Simulation summary

hybrid DFT (HSE06) run on rhombohedral Lu3Pd4 (#148) finished: N(E) within ~0.4 eV of E_F = 0.371 states/eV per atom